DFT results

[r²SCAN] MgNi3B2 [P6222]: net spin moment = 0.00 μB per atom
[r2SCAN+rVV10] Hf4NbTe4 [I4/m]: net spin moment = 0.00 μB per atom
[r²SCAN] Sr7Sn2Bi2 [R-3m]: net spin moment = 0.00 μB per atom
[r²SCAN] Ir2AlSb3Te2 [Pc]: net spin moment = 0.00 μB per atom
[r2SCAN+U] MnSnGeO6 [P42nm]: net spin moment = 0.33 μB per atom
[r2SCAN+U] Sc2WO6 [P42/mnm]: net spin moment = 0.00 μB per atom
[r²SCAN] CsLaSiO4 [P21/c]: net spin moment = 0.00 μB per atom
[r²SCAN] Hf3Ta4Mo4Re [R3m]: net spin moment = 0.00 μB per atom
[r2SCAN+U] VO(SO4) [P4]: net spin moment = 0.14 μB per atom
[r²SCAN] Zr2Nb2C3O [R-3m]: net spin moment = 0.00 μB per atom
[r²SCAN] NiGe [P63/mmc]: net spin moment = 0.00 μB per atom
[r2SCAN+rVV10] Rh3PdIn4 [Im-3m] (remark: the magnetic order is undecided): net spin moment = 0.00 μB per atom